Ca2La2MgTi3O12 (space group P1), (11-2) surface by r2SCAN → surface formation energy 1.28 J m⁻²